monoclinic TaSnS₂Se₂ in Pm, no. 6, neutral sulfur-on-selenium antisite (next to 2 Sn and 1 Ta), periodic cell with 24 atoms by PBE+D3(BJ) -> electronic DOS in a window of about ±0.4 eV centered on the Fermi energy 0.324 states/eV per atom
tetragonal IrRh₄Al₅ in P4/m, no. 83 by PBEsol (remark: doubtful) -> electronic DOS in a window of about ±0.4 eV centered on the Fermi energy 0.276 states/eV per atom